Computed values

GeSi5 [P2/c], neutral silicon-on-germanium antisite defect, Ge-rich limit, 48-atom supercell by DFT-PBEsol -> formation enthalpy -0.04 eV
In3Pt12Rh [P4/mmm], neutral platinum vacancy (site 3 of 5), 32-atom supercell, referenced to the pure elements by DFT-PBEsol -> formation enthalpy 1.18 eV
Se2Te2TiZr [P3m1], neutral tellurium-on-selenium antisite defect (next to 3 Zr), 24-atom supercell, referenced to the pure elements by PET-OMAD-S (machine-learned potential) (remark: doubtful: it includes the strain energy of another functional's geometry) -> formation enthalpy 0.68 eV
HfMo4Sc [F-43m], neutral scandium vacancy, 24-atom supercell, referenced to the pure elements by r2SCAN+D3(BJ)-ATM+SOC -> formation enthalpy 5.51 eV
Al3Sc2Zn [Pmm2], neutral zinc vacancy, 36-atom supercell, referenced to the pure elements by TM (remark: doubtful: it includes the strain energy of another functional's geometry) -> formation enthalpy 1.83 eV
Cr2HgO4 [I41/amd], neutral hydrogen in an interstitial position, 28-atom supercell, referenced to the pure elements by BEEF-vdW (remark: doubtful: it includes the strain energy of another functional's geometry) -> formation enthalpy 1.72 eV
As2AuTi6 [P31m], neutral arsenic vacancy, 27-atom supercell, referenced to the pure elements by DFT (r2SCAN) -> formation enthalpy 4.79 eV
NbMnRuIr [F-43m], neutral Ir-on-Mn antisite, 32-atom cell, from the pure elements by DFT-PBEsol -> formation enthalpy 0.65 eV
Al4Co2TaTi [P4mm], neutral titanium vacancy, 32-atom supercell, referenced to the pure elements by MACE-MPA-0 (machine-learned potential) -> formation enthalpy 2.85 eV
Al2S2Se [I41md], neutral sulfur vacancy, 40-atom supercell, referenced to the pure elements by DFT (LDA) (remark: doubtful: it includes the strain energy of another functional's geometry) -> formation enthalpy 3.92 eV
MgZnS2 [Pna21], neutral S vacancy (site 2 of 2), 32-atom cell, from the pure elements by PET-OMat-S+D3(BJ) (machine-learned potential) -> formation enthalpy 4.03 eV
B8PAs6Sb [Cm], neutral B vacancy (site 4 of 8), 32-atom cell, from the pure elements by PET-OMat-S (machine-learned potential) -> formation enthalpy 0.85 eV
Hg3Se4Zn [I-42m], neutral selenium vacancy, 32-atom supercell, referenced to the pure elements by rev-vdW-DF2 (remark: doubtful: it includes the strain energy of another functional's geometry) -> formation enthalpy 1.33 eV
AlLu2NbO7 [Cm], neutral oxygen vacancy (site 3 of 5), 33-atom supercell, referenced to the pure elements by MACE-MPA-0 (machine-learned potential) -> formation enthalpy 5.59 eV
Mg7Zn [P-6m2], neutral magnesium-on-zinc antisite defect, Zn-rich limit, 48-atom supercell by MS2 (remark: doubtful: it includes the strain energy of another functional's geometry) -> formation enthalpy -0.02 eV
SeTe3W2 [P-3m1], neutral tellurium self-interstitial, 48-atom supercell, referenced to the pure elements by DFT-PBEsol (remark: doubtful: it includes the strain energy of another functional's geometry) -> formation enthalpy 2.50 eV